Calculated properties

Compound	System	Functional	Remark	net growth per cycle (GPC) of Mo at 100 °C [atoms/nm²]	net growth per cycle (GPC) of Si at 100 °C [atoms/nm²]	net growth per cycle (GPC) of Mo at 200 °C [atoms/nm²]	net growth per cycle (GPC) of Si at 200 °C [atoms/nm²]	net growth per cycle (GPC) of Mo at 300 °C [atoms/nm²]	net growth per cycle (GPC) of Si at 300 °C [atoms/nm²]
thermally activated ALD of MoSi₂ on the silicon-terminated (10-11) plane of its hexagonal form, dosing Mo(CO)₆ and then Si₂H₆	doses: 10 Pa for 2 s then 100 Pa for 10 s, with 5 s purges	a mean-field microkinetic model on RPBE//rev-vdW-DF2 (worse than guessing on published processes)	this model missed its lab check; the model has no sink for the precursor's carbon, so any that stays limits growth; no growth of MoSi2; that may be false, as this functional puts deposition too far uphill	0.00	0.00	0.00	0.00	0.00	0.00